Computed values

substitutional Mn on Al sites at the IrAl(110)/TaN(0001) interface (WC-type TaN, Ta-terminated), one solute atom per 1.14 nm², matched at 9:16 surface cells, rotated by 5.9°, TaN strained by -0.4% and -4.2% by r2SCAN meta-GGA (remark: not checked against measurements; an idealized interface, with no sites tried inside the TaN; the host has moments that may be an artifact; the conductor would break within itself first) -> fracture-surface segregation energy of a substitutional solute relative to bulk IrAl, solute on the IrAl side (negative if bound) 0.45 eV
Co replacing Al at the coincidence interface of IrAl(110) with O-terminated α-quartz SiO2(0001), one solute atom per 1.27 nm², matched at 10:6 surface cells, rotated by 0°, SiO2 strained by 1.4% and -0.6% by r2SCAN meta-GGA (remark: not checked against measurements; an idealized interface, with no sites tried inside the SiO2; the partner has distorted; the host has moments that may be an artifact; the conductor would break within itself first; the fracture surfaces are metastable; the bare oxygen-rich face may have a lower form) -> fracture-surface segregation energy of a substitutional solute relative to bulk IrAl, solute on the IrAl side (negative if bound) 0.03 eV